Computed values

Q: What does r2SCAN give for V6GaSb (Pm-3, no. 200)?
A: The field gradient Vzz (V) is -1.88 ×10²¹ V/m², the field gradient's asymmetry (V) is 0.54, the quadrupole coupling size (V) is 2.37 MHz, the highest NQR line (V) is 0.493 MHz, the field gradient Vzz (Ga) is -0.21 ×10²¹ V/m² and the field gradient's asymmetry (Ga) is 0.29.

Task: estimate the r2SCAN result for MoRhPt (Imm2, no. 44).
Answer: bulk modulus 292 GPa